- clean (110) facet of Mo, reaction CoCp(CO)2 → Co(C5H5)(CO)* + CO* (CoCp(CO)2 = dicarbonyl(cyclopentadienyl)cobalt), 1.12 nm² cell: optB88-vdW//r2SCAN+rVV10 (remark: r2SCAN+rVV10 missed its lab check on barriers) transition-state energy (relative to the separated reactants) -3.73 eV
- clean (100)-oriented TiN surface, reaction Mo(CO)6 → Mo(CO)5* + CO* at a full inhibitor layer of 3-hexyne (bound by hexyne → C6H9* + ½ H2; 2.8 per nm²), 1.78 nm² cell: r2SCAN+rVV10 (remark: not checked against measurements; from a constrained structure, not a true saddle) transition-state energy (relative to the separated reactants) 0.63 eV, shift of the transition-state energy by the inhibitor (inhibited less uninhibited surface, each at its best site) 1.72 eV
- clean (111) facet of Ir, reaction MoCl5 → MoCl4* + Cl* at a full inhibitor layer of aniline (bound by aniline → aniline*; 1.3 per nm²), less one molecule per cell,, 1.59 nm² cell: rev-vdW-DF2//r2SCAN+rVV10 (remark: not checked against measurements) transition-state energy (relative to the separated reactants) -3.35 eV, activation barrier (from the adsorbed state) 0.33 eV, shift of the transition-state energy by the inhibitor (inhibited less uninhibited surface, each at its best site) -0.05 eV, reaction energy (from the separated reactants to the adsorbed products) -3.62 eV
- disordered RuO2 layer on Ru(0001), with 3.8 OH per nm² (a model of ruthenium's native oxide), reaction Hf(NMe2)4 → C8H23HfN4* + H* (by C-H scission; Hf(NMe2)4 = tetrakis(dimethylamido)hafnium) at a full inhibitor layer of butanethiol (bound by BuSH + OH* → C4H9S* + H2O; 3.8 per nm²), less one molecule per cell,, 1.57 nm² cell: rev-vdW-DF2//r2SCAN+rVV10 (remark: not checked against measurements; an unconfirmed saddle; its electronic state is in doubt; one patch of a glass that a learned potential made; the reference layer relaxed to a lower form) transition-state energy (relative to the separated reactants) 0.47 eV, shift of the transition-state energy by the inhibitor (inhibited less uninhibited surface, each at its best site) 2.03 eV